First-principles data

## Zn4Ta2O9 [P-3c1, No. 165], point defect H_{i}
derived from HSE06, and from the study of a defect (r2SCAN, against HSE06's band edges) results
H⁺ formation energy at the hydrogen donor level: 1.64 eV

## CdZn2Sn3N6(0 1 0) slab [Pc, No. 7]
r2SCAN+rVV10 results
specific surface energy: 1.8 J m-2

## Al32As31I [P-43m, No. 215]
r2SCANh results
net magnetic moment μ: 0.0 μ_B/atom

## Y4Hf5N10 [P2/m, No. 10]
DFT-r2SCAN results
incompressibility: 194 GPa

## NaSr3AlAs2Se2(1 0 -2) slab [P2/m, No. 10]
r2SCAN+rVV10 results
specific surface energy: 0.6 J m-2

## La2Zr3N6 [C2/m, No. 12]
DFT-r2SCAN results
formation enthalpy: -1.7 eV per atom

## BaPbSeIF [P4/nmm, No. 129]
optB86b-vdW results
volume: 31 Å^3/atom

## Ag2GaAlO4 [Pc, No. 7]
DFT-HSE06 results
volume: 13 Å^3/atom

## Mn2Ni3Bi4 [P4_2/m, No. 84]
a learned potential, on slabs that it relaxed and DFT didn't results
area-weighted surface energy of the Wulff shape (MLIP-relaxed slabs, no DFT relaxation): 0.56 J m-2
surface area share of the dominant form in the equilibrium morphology (slabs relaxed by ML potential, not DFT): 64 %
equilibrium crystal shape (ECS) flatness (slabs relaxed by ML potential, not DFT): 1
equilibrium crystal shape (ECS) elongation from MLFF-relaxed slabs without DFT relaxation: 1.91
sphericity Ψ of the Wulff construction from slabs optimized with a machine-learned interatomic potential and not with DFT: 0.84

## MgFeO2 [Pmmn, No. 59]
r2SCAN+U results
highest magnetic moment on any atom: 3.45 μB
magnetisation μ_0M: 0.00 T
energy of the lowest non-ferromagnetic order relative to the ferromagnetic state: -12 meV per magnetic atom

## La2Ru3Os(10-11) slab [R-3m, No. 166]
DFT-r2SCAN results
r2SCAN molecular adsorption energy of CH4: -0.13 eV

## NaTl7U2O10 [P1, No. 1]
DFT-r2SCAN results
volume: 19 Å^3/atom